{"compound": "Ta3N5 (amorphous)", "system": "reaction Ta-N + CH3OH → Ta-OCH3 + H-N of one molecule with one Ta-N bond, at one 2.04 Å bond picked as typical, with the attacked Ta bonded to 6 N, and the leaving N to 4 Ta at angles of 99°, 112° and 127° to the bond, in the product", "method": "r²SCAN+rVV10", "remark": "a learned potential made the glass; other bonds change too; the molecule splits at another bond first; the attacked bond doesn't fully break", "Bader charge of the attacked Ta [e]": 2.53, "Bader charge of the leaving N [e]": -1.59, "Bader charge of the molecule's O [e]": -1.22, "Bader charge of the transferred H [e]": 0.44}
{"compound": "amorphous Ta2O5", "system": "reaction Ta-O + H2S → Ta-SH + H-O of one molecule with one Ta-O bond, at one 2.02 Å bond picked as typical, with the attacked Ta bonded to 6 O, and the leaving O to 2 Ta at an angle of 167° to the bond, before the molecule comes", "method": "r²SCAN+rVV10", "remark": "a learned potential made the glass", "Bader charge of the attacked Ta [e]": 2.99, "Bader charge of the leaving O [e]": -1.13}